Within LDA, TiVP2 (space group Imm2, no. 44) (under biaxial strain of +1.6% in the (010) plane) is found to have a calculated energy gap of 0.00 eV.